Computed values

| crystal | symmetry | functional | remark | energy of mixing from Ag2B and Ag2C in the Fm-3m structure [meV/atom] |
|---|---|---|---|---|
| Ag8B3C | Pm-3m | HISS | doubtful: it includes the strain energy of another functional's geometry | -6.841 |